Simulation summary

compound & symmetry & theory & result \\
\hline
GdMnO3Rb & Cmcm, no. 63 & HSE06 & theoretical minimum direct band gap 3.09 eV \\
F6LiRuSr & P312, no. 149 & HSE06 & theoretical minimum direct band gap 2.80 eV \\
CoO6TiY2 & P2_1/c, no. 14 & HSE06 & theoretical minimum direct band gap 3.87 eV \\
KO6TeV & P-31c, no. 163 & r2SCAN & theoretical minimum direct band gap 2.05 eV; theoretical band gap with SOC 1.89 eV \\